Within r2SCAN+SOC, hole carriers in Ca3(BO3)As [P63/mmc, #194] is found to have a thermoelectric power at 900 K and a carrier density of 1e+18 cm⁻³ of 847 μV K⁻¹, a thermoelectric power at 900 K and a carrier density of 1e+19 cm⁻³ of 648 μV K⁻¹, a thermoelectric power at 900 K and a carrier density of 1e+20 cm⁻³ of 451 μV K⁻¹ and a thermoelectric power at 900 K and a carrier density of 1e+21 cm⁻³ of 255 μV K⁻¹.
Within HSE06+SOC, n-type conduction in beta-zirconium(IV) molybdate is found to have a thermoelectric power at 900 K and a carrier density of 1e+18 cm⁻³ of -749 μV K⁻¹, a thermoelectric power at 900 K and a carrier density of 1e+19 cm⁻³ of -551 μV K⁻¹, a thermoelectric power at 900 K and a carrier density of 1e+20 cm⁻³ of -355 μV K⁻¹ and a thermoelectric power at 900 K and a carrier density of 1e+21 cm⁻³ of -173 μV K⁻¹.
Holes in Sr2ZnTeO6 [C2/m] was studied in HSE06+SOC, where its thermoelectric power at 900 K and a carrier density of 1e+18 cm⁻³ equals 839 μV K⁻¹, its thermoelectric power at 900 K and a carrier density of 1e+19 cm⁻³ equals 641 μV K⁻¹, its thermoelectric power at 900 K and a carrier density of 1e+20 cm⁻³ equals 442 μV K⁻¹ and its thermoelectric power at 900 K and a carrier density of 1e+21 cm⁻³ equals 247 μV K⁻¹.
N-type conduction in potassium hexahydroxostannate(IV) [R-3, #148] was studied in HSE06+SOC, where its thermoelectric power at 900 K and a carrier density of 1e+18 cm⁻³ equals -528 μV K⁻¹, its thermoelectric power at 900 K and a carrier density of 1e+19 cm⁻³ equals -332 μV K⁻¹ and its thermoelectric power at 900 K and a carrier density of 1e+20 cm⁻³ equals -151 μV K⁻¹.